DFT results

InRhV2O8 in Pmma, N on O's site
functional: r²SCAN, against HSE06's band edges
donor depth below Ec: 1.85 eV
acceptor transition level relative to the valence band maximum: 1.61 eV
deepest defect transition level, from the nearer of the VBM and CBM: 0.89 eV

cubic H6Mg2Os in Fm-3m, #225, Li_Mg
functional: r²SCAN, against HSE06's band edges
donor depth below Ec: 3.29 eV
dopant acceptor level above the VBM: 1.37 eV
deepest defect transition level, from the nearer of the VBM and CBM: 1.37 eV

hexagonal BiCl6La in P-6, #174, Ca_La
functional: r²SCAN+rVV10, against HSE06's band edges
donor depth below Ec: 4.30 eV
acceptor ionization energy of the dopant: 1.11 eV
deepest defect transition level, from the nearer of the VBM and CBM: 1.11 eV

vacancy-ordered double perovskite Br6PtRb2 in Fm-3m, #225, H_i
functional: r²SCAN+rVV10, against HSE06's band edges
donor depth below Ec: 1.06 eV
deepest defect transition level, from the nearer of the VBM and CBM: 1.02 eV